r2SCAN predicts that ZnCuS₂ (R3m) has a width of the clear window above the lowest plasmon of 2.17 eV, a width of the hyperbolic range of photon energy of 0.00 eV, a chroma C* of 42, a lightness L* of 31, a redness a* of 42 and a yellowness b* of -3.

r2SCAN+rVV10 gives Sc3Zr2N5 (I4/mmm) a width of the clear window above the lowest plasmon of 0.55 eV, a width of the hyperbolic range of photon energy of 0.00 eV, a chroma C* of 66, a lightness L* of 58, a redness a* of 61 and a yellowness b* of 23.

r2SCAN+rVV10 gives MgBi₂Y₆CaSe₆ (Fm3̄m) a width of the clear window above the lowest plasmon of 0.00 eV, a width of the hyperbolic range of photon energy of 0.00 eV, a chroma C* of 12, a lightness L* of 45, a redness a* of -2 and a yellowness b* of -12.

r2SCAN+rVV10 predicts that SiC₃ (Pnnm) has a width of the clear window above the lowest plasmon of 0.00 eV, a width of the hyperbolic range of photon energy of 1.93 eV, a chroma C* of 17, a lightness L* of 65, a redness a* of -2 and a yellowness b* of 17.

r2SCAN+rVV10 predicts that Bi₂BaKO₆ (Fm3̄m) has a width of the clear window above the lowest plasmon of 0.43 eV, a width of the hyperbolic range of photon energy of 0.00 eV, a chroma C* of 14, a lightness L* of 34, a redness a* of -10 and a yellowness b* of -9.

r2SCAN gives Mg₂K₃RbSb₂ (P4mm) a width of the clear window above the lowest plasmon of 0.00 eV, a width of the hyperbolic range of photon energy of 0.23 eV, a chroma C* of 14, a lightness L* of 48, a redness a* of 7 and a yellowness b* of -12.

r2SCAN gives Cu₂SCl (I4̄2d) a width of the clear window above the lowest plasmon of 0.18 eV, a width of the hyperbolic range of photon energy of 0.00 eV, a chroma C* of 43, a lightness L* of 43, a redness a* of -30 and a yellowness b* of 31.

r2SCAN gives MgK₂Sb (P4/nmm) a width of the clear window above the lowest plasmon of 1.13 eV, a width of the hyperbolic range of photon energy of 0.33 eV, a chroma C* of 13, a lightness L* of 47, a redness a* of -1 and a yellowness b* of -13.

r2SCAN+rVV10 predicts that Y₃Ca₂Te₄Cl₂ (P3̄m1) has a width of the clear window above the lowest plasmon of 0.00 eV, a width of the hyperbolic range of photon energy of 0.46 eV, a chroma C* of 20, a lightness L* of 33, a redness a* of 15 and a yellowness b* of -13.

r2SCAN gives LiMg2SbP (Cmcm) a width of the clear window above the lowest plasmon of 0.11 eV, a width of the hyperbolic range of photon energy of 1.80 eV, a chroma C* of 19, a lightness L* of 58, a redness a* of 19 and a yellowness b* of 3.

r2SCAN+rVV10 gives Pd₅Mg₄Li₁₂Ge₅Te₃ (R3m) a width of the clear window above the lowest plasmon of 0.00 eV, a width of the hyperbolic range of photon energy of 0.14 eV, a chroma C* of 31, a lightness L* of 42, a redness a* of 14 and a yellowness b* of -28.

r2SCAN gives Al₃₃Ga₂Au₁₀N₃₅ (P3m1) a width of the clear window above the lowest plasmon of 0.00 eV, a width of the hyperbolic range of photon energy of 0.52 eV, a chroma C* of 10, a lightness L* of 36, a redness a* of -2 and a yellowness b* of -10.

r2SCAN+rVV10 predicts that La₂Ca₂TeSe₃ (R3̄m) has a width of the clear window above the lowest plasmon of 0.00 eV, a width of the hyperbolic range of photon energy of 0.00 eV, a chroma C* of 11, a lightness L* of 38, a redness a* of 8 and a yellowness b* of -8.

r2SCAN predicts that In₆Cu₂O₅Br₅ (Immm) has a width of the clear window above the lowest plasmon of 0.12 eV, a width of the hyperbolic range of photon energy of 0.99 eV, a chroma C* of 9, a lightness L* of 44, a redness a* of -8 and a yellowness b* of 3.

r2SCAN gives WTiBiO₆ (F4̄3m) a width of the clear window above the lowest plasmon of 1.67 eV, a width of the hyperbolic range of photon energy of 0.00 eV, a chroma C* of 24, a lightness L* of 33, a redness a* of -6 and a yellowness b* of -23.

r2SCAN predicts that ZrSc₁₁O₁₆ (I4/mmm) has a width of the clear window above the lowest plasmon of 0.29 eV, a width of the hyperbolic range of photon energy of 0.01 eV, a chroma C* of 60, a lightness L* of 63, a redness a* of 42 and a yellowness b* of 42.

r2SCAN predicts that InTe (Fm-3m) has a width of the clear window above the lowest plasmon of 0.08 eV, a width of the hyperbolic range of photon energy of 0.00 eV, a chroma C* of 14, a lightness L* of 74, a redness a* of -11 and a yellowness b* of -9.

r2SCAN predicts that TiMgON (P4/mmm) has a width of the clear window above the lowest plasmon of 0.00 eV, a width of the hyperbolic range of photon energy of 0.38 eV, a chroma C* of 46, a lightness L* of 62, a redness a* of 24 and a yellowness b* of 39.

r2SCAN predicts that NaSr2Ta3O9 (P-3c1) has a width of the clear window above the lowest plasmon of 3.07 eV, a width of the hyperbolic range of photon energy of 0.00 eV, a chroma C* of 86, a lightness L* of 51, a redness a* of 63 and a yellowness b* of 58.

r2SCAN predicts that ScAl20N19 (P3m1) has a width of the clear window above the lowest plasmon of 0.00 eV, a width of the hyperbolic range of photon energy of 0.75 eV, a chroma C* of 3, a lightness L* of 42, a redness a* of -2 and a yellowness b* of 2.

r2SCAN predicts that Cu₇S₃Cl₄ (R3) has a width of the clear window above the lowest plasmon of 0.33 eV, a width of the hyperbolic range of photon energy of 0.00 eV, a chroma C* of 19, a lightness L* of 36, a redness a* of -10 and a yellowness b* of 17.

r2SCAN predicts that Ba6Bi7O21 (R-3) has a width of the clear window above the lowest plasmon of 0.53 eV, a width of the hyperbolic range of photon energy of 0.00 eV, a chroma C* of 19, a lightness L* of 33, a redness a* of -10 and a yellowness b* of -16.

r2SCAN+rVV10 gives SnIrMgLi (F4̄3m) a width of the clear window above the lowest plasmon of 0.00 eV, a width of the hyperbolic range of photon energy of 0.00 eV, a chroma C* of 1, a lightness L* of 72, a redness a* of -1 and a yellowness b* of 1.

r2SCAN gives rock-salt scandium monoselenide (Fm3̄m) a width of the clear window above the lowest plasmon of 0.00 eV, a width of the hyperbolic range of photon energy of 0.00 eV, a chroma C* of 70, a lightness L* of 73, a redness a* of 6 and a yellowness b* of 70.